First-principles data

formula, space group, case, theory, remark, result
(1 1 0)-oriented Co1 Ni1 Zn2 surface, Fm3̄m, 4.0 Å thick layer, PBEsol, -, work function 4.42 eV
(1 0 0)-oriented Al4 Ga1 N2 P3 surface, I4̄m2, 5.4 Å thick layer, PBEsol, -, surface energy 1.10 J/m2
(1 1 0)-oriented Al2 Co1 Cu2 surface, I4mm, 4.2 Å thick layer, HSE06, -, computed band gap 0.00 eV
Au3 Pd8, C2/m, -, HSE06, doubtful: it includes the strain energy of another functional's geometry, energy of formation -0.08 eV/atom